A C atom (in a molecule with no bond to the surface; bonded to 3 H and C; 3.3 Å above the adsorbate-free surface's top heavy atom) of intact adsorbed acetylacetone (enol) on α-cristobalite SiO2(101) slab terminated by 2.4 Me3SiO and 2.4 OH groups per nm² of surface (coverage 0.61 × 10¹⁴ cm⁻²) was studied in PBEsol ΔSCF on r²SCAN+rVV10 geometries (remark: not checked against measurements; one of several forms of this termination; at best metastable, as a reacted form is lower), where its core-level C 1s binding-energy shift (relative to C bonded to 3 H and C in gaseous Hacac, 1.49 Å from its heavy neighbour) equals -0.17 eV.